Relaxed structures from a DFT study of these cases:
- the reaction Y* + F* + HNMe2(g) → Y(NMe2)* + HF(g) at a top Y atom (originally bonded to 3 O and 3 F) on fluorinated bixbyite Y2O3(111), with 3.1 F per nm²
- the reaction Y(NMe2)* + 2 F* → Y vacancy + YF2(NMe2)(g) at a top Y atom (originally bonded to 3 O and 3 F) on fluorinated bixbyite Y2O3(111), with 3.1 F per nm²
- the reaction Y* + 3 F* → Y vacancy + YF3(g) at a top Y atom (originally bonded to 3 O and 3 F) on fluorinated bixbyite Y2O3(111), with 3.1 F per nm²
- the reaction Y* + 3 F* + HNMe2(g) → Y vacancy + YF2(NMe2)(g) + HF(g) at a top Y atom (originally bonded to 3 O and 3 F) on fluorinated bixbyite Y2O3(111), with 3.1 F per nm²
- the reaction Y* + F* + Ga(NMe2)3(g) → Y(NMe2)* + GaF(NMe2)2(g) at a top Y atom (originally bonded to 3 O and 3 F) on fluorinated bixbyite Y2O3(111), with 3.1 F per nm²
- the reaction Y* + 3 F* + Ga(NMe2)3(g) → Y vacancy + YF2(NMe2)(g) + GaF(NMe2)2(g) at a top Y atom (originally bonded to 3 O and 3 F) on fluorinated bixbyite Y2O3(111), with 3.1 F per nm²
- a top Y atom (originally bonded to 3 O and 3 F) carrying 1 NMe2 (the surface has 1 F fewer) on fluorinated bixbyite Y2O3(111), with 3.1 F per nm²

They can include metastable forms and reference structures, such as a clean host or a free molecule. Learned potentials proposed many of the starting structures, and made any amorphous part.

A slab (C2F11H6NO66Y48), relaxed in r2SCAN+rVV10 with the first 43 atoms held:
134
Lattice="14.9658 0 0 -7.4829 12.9608 0 0 0 27.5" pbc="T T F"
F 4.047 0.017 6.001
F 12.923 3.493 6
F 5.474 9.456 6.006
F 0.049 6.609 6.212
F -1.782 9.61 6.212
F 1.732 9.696 6.212
O 3.622 6.319 6.573
O -3.82 6.661 6.574
O 0.197 12.935 6.573
O 10.936 0.109 6.799
O 9.258 3.16 6.781
O 2.113 3.43 6.799
O 5.593 3.358 6.781
O 7.597 6.435 6.781
O 9.4 9.412 6.8
Y -1.973 5.538 7.064
Y 3.67 8.479 7.064
Y -1.698 11.896 7.064
Y 3.773 2.04 7.223
Y 7.346 2.067 7.154
Y 11.31 2.242 7.223
Y 9.499 5.325 7.154
Y 5.602 5.561 7.154
Y 7.366 8.671 7.223
Y 0 8.637 7.348
Y 1.765 5.469 7.401
Y -3.626 8.694 7.401
Y 1.86 11.75 7.401
Y 0.272 2.369 7.498
Y -5.563 11.536 7.499
Y 5.291 12.004 7.497
O 1.866 0.789 7.745
O 13.347 1.215 7.743
O 7.237 10.947 7.746
O 5.519 0.789 8.097
O 11.52 4.381 8.097
O -0.263 4.499 8.07
O 5.409 7.783 8.095
O 3.713 10.479 8.072
O -3.451 10.934 8.072
O -1.658 7.551 8.281
O 1.77 7.746 8.28
O -0.112 10.617 8.281
O 7.584 2.31 9.298
O 5.702 5.237 9.296
O 9.172 5.406 9.297
O 11.04 1.943 9.464
O 3.648 2.421 9.464
O 7.762 8.589 9.466
O 2.038 5.152 9.613
O -4.039 8.616 9.617
O 1.995 12.146 9.617
O 0.251 2.14 9.722
O -5.75 11.671 9.718
O 5.5 12.1 9.719
Y 2.113 0.93 10.103
Y 13.099 1.359 10.109
Y 7.237 10.665 10.106
Y 5.632 1.335 10.188
Y 10.992 4.204 10.187
Y 5.829 7.413 10.186
Y 0.001 4.323 10.294
Y 7.488 4.315 10.334
Y -3.743 10.791 10.295
Y 3.729 10.8 10.295
Y 3.973 4.429 10.448
Y 9.146 1.222 10.46
Y 1.874 7.281 10.509
Y 9.334 7.303 10.46
Y -2.113 7.693 10.509
Y 0.231 10.939 10.511
O -0.238 6.488 10.878
O 1.971 9.508 10.882
O -1.755 9.92 10.889
O 4.029 0.006 10.993
O 12.94 3.48 10.993
O 5.482 9.469 10.986
O 7.203 0.056 11.174
O 11.315 6.207 11.17
O 3.933 6.695 11.167
O 5.794 3.23 11.359
O 9.275 3.398 11.373
O 7.389 6.323 11.363
O 13.178 0.884 12.345
O 1.657 1.066 12.355
O 7.633 10.988 12.361
O 0.279 4.137 12.508
O 3.44 4.272 12.533
O -4.059 10.666 12.521
O 3.747 11.125 12.506
O 9.548 0.85 12.552
O 9.466 7.833 12.555
O 1.626 7.443 12.839
O -1.844 7.82 12.834
O 0.203 10.641 12.842
Y -0.237 6.253 13.108
Y 2.172 9.629 13.114
Y -1.959 10.028 13.121
Y -1.759 3.155 13.203
Y 5.607 9.848 13.184
Y -3.873 12.881 13.191
Y -7.474 12.959 13.317
Y 3.647 6.409 13.398
Y -3.751 6.587 13.401
Y 0.104 12.91 13.402
Y 11.308 0.149 13.544
Y 1.965 3.097 13.53
Y 9.365 3.059 13.525
Y 5.472 3.324 13.505
Y 7.629 6.549 13.511
Y 9.181 9.702 13.547
O -2.082 5.201 13.815
O 4.005 8.553 13.815
O -1.942 12.16 13.817
O 7.362 2.187 13.89
O 9.4 5.267 13.892
O 5.696 5.489 13.884
O 3.833 1.983 14.001
O 7.25 8.633 13.992
O 11.355 2.308 14.066
F -0.052 2.073 14.403
F 5.702 11.878 14.401
F 1.955 5.177 14.58
F -3.917 8.706 14.564
F 2.007 12.028 14.569
N -5.877 12.061 14.951
H 7.624 10.507 15.274
H 3.015 0.659 15.454
C 8.41 11.07 15.793
C -5.01 12.778 15.899
H -5.854 10.332 16.238
H -4.267 12.111 16.366
H 7.901 11.535 16.649
H 1.886 0.253 16.722

A slab (C2F11H6NO66Y48), relaxed in r2SCAN+rVV10 with the first 43 atoms held:
134
Lattice="14.9658 0 0 -7.4829 12.9608 0 0 0 27.5" pbc="T T F"
F 4.047 0.017 6.001
F 12.923 3.493 6
F 5.474 9.456 6.006
F 0.049 6.609 6.212
F -1.782 9.61 6.212
F 1.732 9.696 6.212
O 3.622 6.319 6.573
O -3.82 6.661 6.574
O 0.197 12.935 6.573
O 10.936 0.109 6.799
O 9.258 3.16 6.781
O 2.113 3.43 6.799
O 5.593 3.358 6.781
O 7.597 6.435 6.781
O 9.4 9.412 6.8
Y -1.973 5.538 7.064
Y 3.67 8.479 7.064
Y -1.698 11.896 7.064
Y 3.773 2.04 7.223
Y 7.346 2.067 7.154
Y 11.31 2.242 7.223
Y 9.499 5.325 7.154
Y 5.602 5.561 7.154
Y 7.366 8.671 7.223
Y 0 8.637 7.348
Y 1.765 5.469 7.401
Y -3.626 8.694 7.401
Y 1.86 11.75 7.401
Y 0.272 2.369 7.498
Y -5.563 11.536 7.499
Y 5.291 12.004 7.497
O 1.866 0.789 7.745
O 13.347 1.215 7.743
O 7.237 10.947 7.746
O 5.519 0.789 8.097
O 11.52 4.381 8.097
O -0.263 4.499 8.07
O 5.409 7.783 8.095
O 3.713 10.479 8.072
O -3.451 10.934 8.072
O -1.658 7.551 8.281
O 1.77 7.746 8.28
O -0.112 10.617 8.281
O 7.582 2.315 9.299
O 5.7 5.232 9.297
O 9.165 5.405 9.298
O 11.041 1.946 9.461
O 3.646 2.417 9.461
O 7.757 8.583 9.46
O 2.034 5.148 9.612
O -4.041 8.618 9.617
O 2.008 12.147 9.621
O 0.247 2.143 9.719
O -5.75 11.665 9.72
O 5.505 12.102 9.718
Y 2.11 0.927 10.105
Y 13.097 1.362 10.1
Y 7.235 10.656 10.099
Y 5.634 1.33 10.188
Y 10.989 4.21 10.187
Y 5.818 7.409 10.187
Y 0 4.322 10.294
Y 7.48 4.317 10.344
Y -3.738 10.792 10.298
Y 3.748 10.812 10.308
Y 3.972 4.417 10.447
Y 9.148 1.228 10.462
Y 1.873 7.271 10.5
Y 9.326 7.305 10.455
Y -2.119 7.697 10.508
Y 0.248 10.945 10.507
O -0.245 6.492 10.875
O 1.999 9.505 10.877
O -1.733 9.924 10.877
O 4.025 0.009 10.995
O 12.937 3.477 10.993
O 5.482 9.462 10.996
O 7.211 0.054 11.168
O 11.307 6.213 11.172
O 3.925 6.674 11.159
O 5.79 3.22 11.37
O 9.274 3.407 11.371
O 7.376 6.331 11.374
O 13.177 0.861 12.34
O 1.624 1.068 12.34
O 7.59 10.976 12.339
O 0.273 4.151 12.509
O 3.441 4.239 12.532
O 9.437 7.846 12.543
O -4.025 10.635 12.518
O 9.552 0.87 12.551
O 3.793 11.136 12.554
O 1.623 7.433 12.831
O -1.857 7.834 12.841
O 0.244 10.646 12.839
Y -0.249 6.26 13.104
Y 2.192 9.593 13.085
Y -1.924 10.046 13.102
Y -1.761 3.173 13.2
Y 5.642 9.842 13.211
Y -3.871 12.89 13.2
Y 7.443 12.936 13.29
Y 3.645 6.378 13.39
Y -3.769 6.601 13.404
Y 0.119 12.926 13.407
Y 1.953 3.077 13.533
Y 9.354 3.071 13.521
Y 5.45 3.306 13.52
Y 7.623 6.569 13.525
Y 11.318 0.18 13.584
Y 9.184 9.709 13.555
O -2.094 5.212 13.812
O 4.029 8.508 13.767
O -1.925 12.167 13.805
O 7.354 2.195 13.89
O 9.379 5.283 13.89
O 5.697 5.475 13.885
O 3.796 1.957 14.054
O 11.354 2.342 14.057
O 7.29 8.674 14.087
F -0.054 2.086 14.38
F -5.666 11.962 14.389
F 1.966 5.168 14.58
F -4.004 8.645 14.604
F 1.976 12.138 14.619
N 5.748 11.972 14.923
H 4.011 10.724 15.033
H -0.063 0.196 15.658
C 4.84 11.075 15.654
H 5.352 10.179 16.046
C 6.67 12.424 15.979
H 7.222 11.588 16.434
H 4.378 11.57 16.521
H 6.127 12.937 16.785

A slab (C2F11H6NO66Y48), relaxed in r2SCAN+rVV10 with the first 43 atoms held:
134
Lattice="14.9658 0 0 -7.4829 12.9608 0 0 0 27.5" pbc="T T F"
F 4.047 0.017 6.001
F 12.923 3.493 6
F 5.474 9.456 6.006
F 0.049 6.609 6.212
F -1.782 9.61 6.212
F 1.732 9.696 6.212
O 3.622 6.319 6.573
O -3.82 6.661 6.574
O 0.197 12.935 6.573
O 10.936 0.109 6.799
O 9.258 3.16 6.781
O 2.113 3.43 6.799
O 5.593 3.358 6.781
O 7.597 6.435 6.781
O 9.4 9.412 6.8
Y -1.973 5.538 7.064
Y 3.67 8.479 7.064
Y -1.698 11.896 7.064
Y 3.773 2.04 7.223
Y 7.346 2.067 7.154
Y 11.31 2.242 7.223
Y 9.499 5.325 7.154
Y 5.602 5.561 7.154
Y 7.366 8.671 7.223
Y 0 8.637 7.348
Y 1.765 5.469 7.401
Y -3.626 8.694 7.401
Y 1.86 11.75 7.401
Y 0.272 2.369 7.498
Y -5.563 11.536 7.499
Y 5.291 12.004 7.497
O 1.866 0.789 7.745
O 13.347 1.215 7.743
O 7.237 10.947 7.746
O 5.519 0.789 8.097
O 11.52 4.381 8.097
O -0.263 4.499 8.07
O 5.409 7.783 8.095
O 3.713 10.479 8.072
O -3.451 10.934 8.072
O -1.658 7.551 8.281
O 1.77 7.746 8.28
O -0.112 10.617 8.281
O 7.582 2.317 9.297
O 5.699 5.232 9.298
O 9.167 5.405 9.299
O 11.047 1.945 9.461
O 3.652 2.422 9.46
O 7.757 8.585 9.461
O 2.038 5.149 9.615
O -4.044 8.623 9.621
O 2.004 12.145 9.613
O 0.253 2.144 9.719
O -5.754 11.673 9.719
O 5.5 12.099 9.718
Y 2.118 0.934 10.099
Y 13.106 1.358 10.103
Y 7.234 10.658 10.101
Y 5.637 1.331 10.188
Y 10.994 4.21 10.188
Y 5.823 7.408 10.187
Y 0.004 4.323 10.297
Y 7.484 4.316 10.344
Y -3.757 10.798 10.308
Y 3.736 10.796 10.295
Y 9.152 1.227 10.446
Y 3.974 4.42 10.455
Y 1.873 7.273 10.508
Y 9.327 7.305 10.462
Y -2.122 7.7 10.507
Y 0.245 10.944 10.502
O -0.246 6.493 10.875
O 1.979 9.499 10.875
O -1.752 9.935 10.879
O 4.028 0.013 10.996
O 12.943 3.477 10.994
O 5.482 9.462 10.994
O 7.221 0.058 11.16
O 11.311 6.214 11.168
O 3.929 6.682 11.172
O 5.793 3.219 11.374
O 9.28 3.401 11.37
O 7.376 6.325 11.372
O 13.226 0.868 12.339
O 1.663 1.081 12.339
O 7.628 10.978 12.341
O 9.571 0.857 12.531
O 0.283 4.152 12.516
O 3.449 4.245 12.543
O 3.747 11.117 12.511
O 9.434 7.834 12.552
O -4.062 10.675 12.553
O 1.625 7.431 12.84
O -1.858 7.843 12.837
O 0.23 10.645 12.834
Y -0.256 6.266 13.101
Y 2.181 9.61 13.104
Y -1.928 10.057 13.088
Y -1.748 3.159 13.2
Y 5.612 9.844 13.2
Y -3.865 12.923 13.21
Y -7.445 12.935 13.291
Y 3.648 6.393 13.404
Y -3.772 6.598 13.406
Y 0.133 12.924 13.39
Y 11.319 0.149 13.533
Y 9.375 3.064 13.519
Y 5.464 3.313 13.525
Y 7.626 6.562 13.521
Y 1.963 3.095 13.555
Y 9.148 9.709 13.582
O -2.093 5.205 13.805
O 4.013 8.536 13.812
O -1.903 12.192 13.767
O 7.374 2.193 13.886
O 9.386 5.269 13.891
O 5.698 5.477 13.891
O 3.807 1.973 14.086
O 11.37 2.305 14.054
O 7.257 8.657 14.057
F -0.047 2.069 14.389
F 5.699 11.867 14.379
F 1.992 5.166 14.603
F -4.007 8.609 14.611
F 2.02 12.081 14.582
N -5.762 11.945 14.926
H -3.806 11.081 15.039
C -4.529 11.621 15.657
H 7.331 12.781 15.658
C -6.621 12.513 15.979
H -4.016 12.52 16.044
H 1.299 0.455 16.431
H -4.72 10.976 16.527
H -6.785 11.788 16.789
